Within r²SCAN+rVV10, the reaction GeH3Cl(g) → GeH3* + Cl* (dissociative adsorption) at two neighbouring rebonded atoms at a step's foot (bare Si and bare Si) on otherwise H-covered Si(001)-2×1 with rebonded SB steps (4.73 nm² cell) is found to have a ΔZPE‡ (transition state minus adsorbed state) of -0.02 eV, a ZPE correction to the apparent activation barrier, measured from the separated reactants of -0.01 eV, a ZPE shift of the initial-state adsorption energy (before reaction) of 0.01 eV and a ΔZPE of reaction (separated reactants → product) of 0.02 eV. Within r²SCAN+rVV10, the etch step (*O)SiF3 + HCl(g) → *OH + SiClF3(g) (HCl breaking the last Si-O back bond; once the site has reacted with 2 HF) on amorphous SiO2 with 1.4 free OH per nm² (at the Si that starts bonded to F at 1.56, F at 1.57, F at 1.58 and O at 1.59 Å, whose 1.59 Å bond breaks, 1.45 nm² cell) (remark: one patch of a glass that a learned potential made; one site of one small amorphous model; the surface is metastable, as it has a lower form) is found to have a ΔZPE‡ (relative to the adsorbed state) of -0.04 eV, a change in zero-point energy from the separated reactants to the transition state of 0.00 eV, a zero-point energy term in the adsorption energy of the pre-reaction complex of 0.04 eV and a zero-point correction ΔE_ZPE to the energy of reaction from isolated reactants to isolated products of 0.10 eV. Within rev-vdW-DF2, Hf(cyclo[C(CH2)CHCHCHCH]) adsorbed on Hf/N-terminated HfN(100) is found to have a net Bader charge of the adsorbate of -0.01 e, a work function change upon adsorption at one adsorbate per 1.03 nm² of 0.63 eV and a harmonic ν_max of the adsorbate of 3148 cm^-1. Within HSE06 on r²SCAN geometries, an additional rhodium atom in the amorphous Nb2O5 matrix (in charge state +1, E_F = (E_VBM + E_CBM)/2, averaged over the most favourable site per cell) (remark: not checked against measurements; a learned potential made the glass; the glass settled further in some cells) is found to have an incorporation energy relative to an isolated Rh atom of -4.17 eV. Within PBE0-D3(BJ)//ωB97X-D3(BJ), the encounter complex in the gas-phase protolytic reaction of Ta(CH3O)(CH3)2Cl2 with CH3OH yielding Ta(CH3O)2(CH3)Cl2 and CH4 (multiplicity = 1) (remark: not checked against measurements) is found to have a 298 K enthalpy referenced to the isolated reactants of -27.5 kJ/mol. Within HSE06 on r²SCAN geometries, an O atom (bonded to 2 In, 1 Ga and 1 Zn; 3.40 Å from the defect) at an O vacancy holding one H (charge +1; as H on metal; the missing O was bonded to 2 In, 1 Ga and 1 Zn; nearest metals Ga at 1.6 Å, Zn at 2.1 Å, In at 2.4 Å, In at 2.5 Å and Ga at 3.2 Å) in a-InGaZnO (In:Ga:Zn = 4:1:1) (remark: such values missed their lab check; a learned potential made the glass) is found to have a NQCC C_Q for ¹⁷O of 1.60 MHz. Re-substituted InGaZnO4 (R3m, 11.1% of the Ga sublattice, 1.4×10²¹ cm⁻³) (crystalline, separate Ga and Zn layers, periodic dopants (q = 0, site sym. m), undoped r2SCAN cell, w/o SOC) was studied in TASK on r²SCAN geometries (remark: not checked against measurements; another form is close in energy, and other methods may prefer it), where its computed first moment of the majority-spin Re d-derived in-gap band, measured from the VBM equals 1.34 eV, its computed lower edge of the majority-spin in-gap Re d band relative to the VBM equals 1.09 eV, its computed top of the majority-spin-channel Re d defect band in the gap, referenced to the VBM equals 1.57 eV, its occupation of the majority-spin Re d level in the band gap equals 100 % and its rhenium share of the majority-spin Re d band in the band gap equals 64 %. Sn3 cluster adsorbed on monolayer WS2 (lowest-lying isomer found, unreacted with the support) was studied in rev-vdW-DF2 (remark: the same calculation in r2SCAN+rVV10 missed its lab check), where its energy gain per atom on clustering of isolated adatoms (positive if clustering is favorable) equals 1.20 eV and its ΔE for detaching one adatom to infinite separation on the surface equals 1.82 eV. trimethylsilane on bare copper (100) (not dissociated, surface concentration 0.99E14 cm-2) was studied in r²SCAN+rVV10, where its shortest bond from adsorbate H to surface Cu equals 1.70 Å and its largest-magnitude change in Si-H bond length on adsorption (signed) equals 0.048 Å. Within r²SCAN with HSE06 band edges, Al-site Ru in luzonite AlAs4Ga3 (chemically ordered alloy) is found to have an upper limit of the stable charge-state range of 1 e. The etch reaction CdF2(s) + 2 HNMe2(g) → Cd(NMe2)2(g) + 2 HF(g) of CdF2 bulk phase (space group Fm-3m) was studied in HSE06-D3(BJ)//r²SCAN+rVV10 (remark: only r2SCAN+rVV10 has a lab check's verdict), where its overall reaction energy, normalized per atom removed equals 4.17 eV. Within r²SCAN ΔSCF on r²SCAN+rVV10 geometries, a surface O atom (bonded to Ga, and to Si of the adsorbate; 0.7 Å above the adsorbate-free surface's top heavy atom) beside reacted SiF4 (split into F3Si (on Ga and O) and F (on Ga)) on bare β-Ga2O3(010) (coverage 0.73 per nm²) (remark: its lab check passed, but had no case like this; the surface is metastable, as it has a lower form; other products may be lower) is found to have a BE(O 1s) relative to E_vac of the surface prior to adsorption (single-line experimental calibration) of 538.07 eV, an O 1s BE shift from the substrate signal of 1.73 eV, an initial-state component of the O 1s binding energy shift with respect to the substrate line of 0.82 eV and a final-state (screening) contribution to the O 1s binding energy shift from the substrate line of 0.91 eV. Rh in an interstitial position in monoclinic hafnium oxide (charge 0, spin 1/2, about C1 symmetry, nucleus: Rh with 5 O at 2.11 to 2.44 Å and 2 Hf at 2.46 to 2.52 Å, part of the defect and with the most spin) was studied in HSE06 (remark: this charge is never the stable one), where its site spin magnetisation (Voronoi-cell integration) equals 0.796 electrons, its N_s↑ − N_s↓ in the atom's PAW sphere equals -0.003 electrons, its atomic d spin population ρ_d (PAW sphere) equals 0.801 electrons and its f-electron spin density integrated over the atomic PAW sphere equals 0.001 electrons. An ordered monolayer of the carboxylic acid C12H24O3 (R-COOH → RCOO* + ½ H2, R = 11-hydroxyundecyl) on adsorbate-free TiN(100) was studied in optB88-vdW on rev-vdW-DF2 geometries (remark: not checked against measurements; a small difference, which magnifies errors), where its incremental reaction energy per added molecule (3.20 → 3.74 nm⁻², negative if exothermic) equals -4.1 eV and its incremental reaction energy per added molecule (3.74 → 4.48 nm⁻², negative if exothermic) equals -4.0 eV. Within harmonic transition-state theory on optB88-vdW//rev-vdW-DF2, the reaction WF6* + H* → WF5* + HF* on Si-terminated tetragonal WSi2(112) precovered with 7.2 H per nm² (1.24 nm² cell) (remark: the same calculation in rev-vdW-DF2 missed its lab check on clean surfaces' barriers; the layer rearranges into a higher form than its reference, and a lower one may exist; only an estimate, as no saddle converged; may be too fast, as any rise to the separated fragments isn't counted) is found to have a log10 of the forward rate coefficient in s⁻¹ per surface site at 200 °C, for unit coverages of the reactants of -12.1, a log10 of the forward rate coefficient in s⁻¹ per surface site at 300 °C, for unit coverages of the reactants of -7.3 and a log10 of the forward rate coefficient in s⁻¹ per surface site at 400 °C, for unit coverages of the reactants of -3.9. Within DD-PBE0 on HSE06 geometries, Ti-site Pt in rutile titanium dioxide (space group P4_2/mnm, tetragonal) (spin-1/2 center with charge +1 and roughly C1 symmetry) is found to have a N↑ − N↓ summed over all O atoms of 0.73 electrons, a N↑ − N↓ summed over all Pt atoms of 0.32 electrons and a N↑ − N↓ summed over all Ti atoms of -0.04 electrons. An Al atom (bonded to 4 O at 1.81 to 1.93 Å and 1 N at 1.84 Å; bonded to the added N; 3.4 Å into the amorphous Al2O3 from the interface) at an O vacancy with added N (charge 0; spin moment 1 μB; 5.2 Å into the amorphous Al2O3 from the interface) in a stack of amorphous Al2O3 on amorphous InGa3Zn2O8 was studied in PBEsol ΔSCF on HSE06 geometries (remark: atoms' shifts narrowly missed their lab check; one small model of the interface; includes a wider rearrangement of the stack; the frozen core made Al's shifts 12% off in test molecules), where its Al 2p core-level shift in the initial-state approximation, with respect to the same atom in the absence of the defect equals -0.72 eV and its screening part of the defect-induced Al 2p core-level shift (same atom, with vs. without the defect) equals -0.16 eV. An O atom (bonded to 1 Ga and 2 Zn at 1.82 to 2.03 Å) in amorphous Ga-Zn-O with Ga:Zn = 2:1 (defect-free quenched configuration #6) was studied in LAK on r²SCAN geometries (remark: such values missed their lab check; a learned potential made the glass), where its NQCC C_Q for ¹⁷O equals 4.94 MHz. Within PW6B95-D3(BJ)//ωB97X-D3(BJ), the gas-phase abstraction Ru(C2H5)Cp(CO)2 + O → Ru(CH3CH)Cp(CO)2 + OH (remark: the same calculation in ωB97M-V missed its lab check on transition metals' reaction enthalpies) is found to have an enthalpy of reaction at 298 K of -26.7 kJ/mol. An ordered monolayer of the phosphonic acid C2H7O3P (R-PO(OH)2 → RPO3H* + ½ H2, R = ethyl) on bare Au(111) (4.58 molecules per nm², 1 per cell) was studied in r²SCAN+rVV10 on rev-vdW-DF2 geometries (remark: not checked against measurements; without the herringbone reconstruction), where its ΔE_rxn per molecule (vs uncoated surface + gas, negative if favourable) equals -0.69 eV and its work function of the bare surface equals 5.25 eV. Within r²SCAN ΔSCF on r²SCAN+rVV10 geometries, an N atom (in N2; bonded to N, and to Pt of the surface) of reacted N2O (split into N2 (on Pt) and O (on Pt)) on bare Pt(111) slab (0.94 nm⁻² coverage) (remark: other products may be lower) is found to have a N 1s core-level binding energy (CLBE, Fermi-level reference, aligned to one measured peak) of 400.78 eV. an additional tantalum atom in the amorphous Si2N2O matrix (charge q = 0, average of all cells) was studied in r²SCAN+rVV10 on r²SCAN geometries (remark: not checked against measurements; a learned potential made the glass; a lower path may be missing; a saddle is unconfirmed; the guest binds to a flaw of the glass in some cells), where its migration energy barrier to a distance of 10 Å, referenced to the lowest site equals 5.34 eV. Within r2SCAN, an extra Fe atom in hydrogenated amorphous silicon carbonitride (SiCN:H) with 39% H (mean over cells' lowest sites) (remark: not checked against measurements; the glass is a bond-switching model; charge or spin leaves the guest in some cells; an electronic state is unsure; inside a band) is found to have a (3+/2+) defect level above the top of the valence band of -1.25 eV. Within harmonic transition-state theory on RPBE//rev-vdW-DF2, Mo(C6H6)2* → Mo(C6H6)* + C6H6* on NH-precovered Mo(321) (10.8 NH/nm²) (A = 1.67 nm²) (remark: an adsorbed state may be short-lived; it may split as it lands; a lower path may have been missed; may be too fast, as any rise to the separated fragments isn't counted; the reactant is unbound in this method, so this means little) is found to have a log10 k_fwd (s⁻¹) at 200 °C of -11.5, a log10 k_fwd (s⁻¹) at 300 °C of -7.4 and a log10 k_fwd (s⁻¹) at 400 °C of -4.6.